{"compound": "Fe-doped 2H-MoS2 monolayer (free-standing) with Fe replacing Mo and a neighbouring adsorbed H atom", "method": "DFT-HSE06", "remark": "such sites, shapes and spins missed their lab check", "Bader charge of Fe for the defect in charge state 0 [e]": 0.89, "nearest-neighbour H–S distance in charge state 0 [Å]": 1.35, "height of the H atom above the outermost atomic plane (q = 0) [Å]": 1.12, "Bader charge of H for the defect in charge state 0 [e]": 0.01, "total spin magnetization for charge state -1 [μ_B]": 2, "nearest-neighbour Fe–S distance in charge state -1 [Å]": 2.22}
{"compound": "dissociation of adsorbed Zn(C2H5)F into adsorbed Zn(C2H5) and F on W(110)", "method": "harmonic transition-state theory on RPBE//rev-vdW-DF2", "remark": "no saddle, as the path falls straight to the products", "log10 of the site-normalized backward rate constant in s⁻¹ at unit coverages, 300 °C": 11.0, "log₁₀ of the surface reaction probability per collision from the gas phase at 300 °C": 0.0}
{"compound": "a-InGaZnO4 (low density, 5.24 g/cc)", "system": "O atom (bonded to 2 Ga and 1 Zn; 3.63 Å from the defect) at an O vacancy (charge +2; the missing O was bonded to 1 In and 2 Zn; nearest metals Zn at 2.2 Å, In at 2.4 Å, Zn at 3.0 Å, Ga at 3.1 Å and Ga at 3.2 Å)", "method": "HSE06 on r²SCAN geometries", "remark": "such values missed their lab check; a learned potential made the glass", "C_Q(¹⁷O) [MHz]": 5.68}
{"compound": "ZnO (wurtzite), Mg content 33.3% of cation sites", "system": "(0001)-oriented film at -1% biaxial strain, single Zn32Mg16O48 special quasirandom structure", "method": "r²SCAN+rVV10", "remark": "not checked against measurements", "lattice constant a [Å]": 3.206, "unit-cell edge c [Å]": 5.214}
{"compound": "amorphous Ga-Zn mixed oxide with a molar Ga-to-Zn ratio of 5:1", "system": "H atom (of a hydroxyl; nearest O at 0.983 and 1.78 Å; its O has Ga at 1.86 Å (which has 4 O), Ga at 1.90 Å (5 O)) at interstitial H (charge +1; as a hydroxyl; nearest metals Ga at 2.4 Å, Ga at 2.6 Å, Ga at 2.6 Å, Ga at 2.8 Å and Ga at 3.4 Å)", "method": "LAK on r²SCAN geometries", "remark": "such values missed their lab check, which had only other elements; a learned potential made the glass; includes a lasting rearrangement of the glass", "²H quadrupole coupling C_Q (eQV_zz/h) [MHz]": 0.238, "EFG tensor asymmetry": 0.11}
{"compound": "otherwise bare AlN(10-10)", "system": "reaction NH3(g) + H* → NH2* + H2(g) (exchange with a surface group; the molecule's H atom bonds to the surface group's H atom, and the rest of the molecule stays on the surface) at a surface Al atom, A = 1.23 nm² per surface cell", "method": "rev-vdW-DF2//r²SCAN+rVV10", "remark": "not checked against measurements", "E_ads of the unreacted molecule (negative = bound) [eV]": -1.96, "energy of the separated products relative to the separated reactants [eV]": -0.77, "product-complex energy relative to the separated reactants (products adsorbed, not yet desorbed) [eV]": -0.98, "energy cost of desorbing the gaseous product from the surface [eV]": 0.21}
{"compound": "interstitial H in a non-crystalline In-Ga-Zn mixed oxide (In:Ga:Zn = 1:3:2 by moles of metal)", "system": "O of the OH group coordinated to 1 Ga + 1 Zn, avg. of 5 sites, εF at CBM, vs. 1/2 H2", "method": "DFT-HSE06", "remark": "a learned potential made the glass; not checked against measurements", "ΔEf (charge +1) [eV]": -0.35}
{"compound": "gaseous SiHClBr2⁺", "system": "doublet, cation of: dibromochlorosilane", "method": "ωB97X-D3(BJ)", "Si Hirshfeld charge [e]": 0.43, "H Hirshfeld charge [e]": 0.01, "Cl Hirshfeld charge [e]": 0.05, "q_Hirshfeld per Br atom [e]": 0.26, "Hirshfeld spin on Si": 0.01, "Hirshfeld spin on H": 0.00}
{"compound": "CCH2CH2CCCH2CHC adsorbed on Ir(211)", "method": "RPBE//rev-vdW-DF2", "remark": "the same calculation in rev-vdW-DF2 missed its lab check", "reaction energy of formation from gaseous CH4 and gaseous H2 [eV]": 8.65}
{"compound": "gas-phase reaction SiH(NMe2)3 + H2O → SiH(NMe2)2(OH) + HNMe2", "method": "ωB97M(2)//PBE0-D3(BJ)", "remark": "not checked against measurements", "298 K reaction enthalpy [kJ/mol]": -40.4}
{"compound": "α-cristobalite SiO2(101) surface with a single-silanol density of 4.9 nm⁻²", "system": "reaction O-H* + MoOCl4 → O-MoOCl3* + HCl (first ligand exchange), A = 1.63 nm² per surface cell", "method": "r²SCAN+rVV10", "remark": "not checked against measurements", "E_ads of the unreacted molecule (negative = bound) [eV]": -0.94, "energy of the separated products relative to the separated reactants [eV]": -0.07, "energy change from the separated reactants to the separated products, at the energetically preferred site found [eV]": -0.33, "product-complex energy relative to the separated reactants (products adsorbed, not yet desorbed) [eV]": -0.79, "energy cost of desorbing the gaseous product from the surface [eV]": 0.72}
{"compound": "the gas-phase dissociative electron attachment e⁻ + AlH2(OH) → AlH2 + OH⁻", "method": "r²SCAN-D4//ωB97X-D3(BJ)", "remark": "not checked against measurements", "0 K thermochemical limit for the reaction [eV]": 3.73}
{"compound": "iron", "space_group": "Im-3m", "system": "(110) cleavage through a layer of substitutional Pd on Fe sites, palladium sheet concentration 4.55/nm², equivalent to 1 in every 4 primitive planar cells, neutral supercell, split at an interlayer distance of 1.97 Å", "method": "r²SCAN+rVV10 on rescaled PBEsol geometries", "remark": "not checked against measurements", "Griffith work of fracture after relaxation (both fracture surfaces together) [J m-2]": 5.26}
{"compound": "In-Ga-Zn oxide (amorphous, 1:1:4 metal atomic ratio)", "system": "O atom (bonded to 1 In and 3 Zn at 1.91 to 2.14 Å), melt-quench model no. 4, without defects", "method": "DFT-r2SCAN", "remark": "such values missed their lab check; a learned potential made the glass", "C_Q(¹⁷O) [MHz]": -3.62, "EFG tensor asymmetry": 0.33}
{"compound": "N on O's site in amorphous In-Ga-Zn oxide (In:Ga:Zn = 1:1:2)", "system": "at an O site originally bonded to Zn at 1.96 Å, Zn at 1.97 Å, Zn at 2.12 Å, In at 2.17 Å, Fermi level at the conduction band minimum, against ½N2 and ½O2", "method": "DFT-r2SCAN", "remark": "a learned potential made the glass; not checked against measurements, and a related check on crystals missed; one site in one model", "ΔEf (charge -1) [eV]": 3.99}
{"compound": "gas-phase reaction In(tBu)3 → In(tBu)2 + tBu", "method": "CCSD(T)//PBE0-D3(BJ)", "remark": "not checked against measurements", "enthalpy of bond dissociation at 298 K [kJ/mol]": 211.3}